Calculated properties

Compound  Space group  Case  Method  Remark  Result  measured
Co₅WTi₃Ta₃  Imm2, #44  -  mBEEF  doubtful: it includes the strain energy of another functional's geometry  formation energy from the elements -0.32 eV atom⁻¹  -
Sc3Ru2Cu  P4/mmm  -  PET-OMat-S (machine-learned potential)  -  elastic tensor component C44 41.57 GPa; polycrystalline Poisson's ratio ν (Hill average) 0.333; longitudinal acoustic velocity (polycrystalline average) 5.029 km/s; transverse acoustic velocity vT in polycrystalline form 2.518 km/s; Debye temperature (elastic) 328.1 K  -
Ga₃LaMg₄  P4/mmm, #123  neutral Ga monovacancy (9-fold site), 32-atom cell, from the pure elements  OFR2  doubtful: it includes the strain energy of another functional's geometry  defect formation energy 1.93 eV  -
Al₂GaPdLa  -  thin film exposing the (100) face, about 9 Å thick ({100} on the underlying tetragonal axes), with In for the outermost Al  HSE  -  computed band gap 0.00 eV  -
K2Te3  Pnma  Se substituting for Te (6-fold site), 1 in 24  PET-OMat-S (machine-learned potential)  -  substitution energy E_sub 0.05 eV  -
ULi₂N₂ (112̄0)  P3̄m1, #164  3.4 Å film  PBEsol+SOC  -  net magnetization 0.27 μB/atom  -
PtRuW₂ (100)  I4/mmm, #139  5.8 Å film  BEEF-vdW  doubtful: it includes the strain energy of another functional's geometry  γ_surf 3.29 J/m2  -
TaCo2Al  Fm-3m  Pb substituting for Al, 1 in 8  PET-OMat-S (machine-learned potential)  -  substitution energy E_sub 3.04 eV  -
PdTeI  P4₂/mmc, #131  -  r²SCAN  -  unit cell dimension a 7.989 angstrom; unit-cell edge length c 5.684 angstrom  -
ZnAgHf  P4/nmm, #129  -  MS0  doubtful: it includes the strain energy of another functional's geometry  formation energy from the elements -0.12 eV atom⁻¹  -
W₂Nb₅Ta (100)  I4/mmm, #139  11.4 Å film  r²SCAN  -  average nearest-neighbor distance 2.749 angstrom; extent of the slab's atomic coordinates along the surface normal 9.112 angstrom; shortest interatomic distance d_min 2.682 angstrom  -
MgSrSe₂ (112̄0)  R3̄m, #166  10.3 Å film  GGA-PBEsol  -  electron affinity χ 2.80 eV  -
cubic aluminum fluoride  -  -  rev-vdW-DF2  -  computed widest gap in the density of states around EF 7.619 eV; computed energy gap between occupied and unoccupied states 7.619 eV  AlF3 (R-3c): band gap 11.0 eV (approximate value)
SnGe₂SiS₈  P4̄, #81  -  GGA-PBEsol  doubtful  harmonic mean of the directional hole effective masses 0.615 m_e  -
Zn5Se2Te3  Imm2  (100) surface, 6.3 Å film  r²SCAN  -  E_vac − E_VBM 5.66 eV  -
PtLaMgGe₂  I4̄m2, #119  Au-on-Pt substitution, 1 in 5  r²SCAN  -  substitution energy E_sub 0.81 eV  -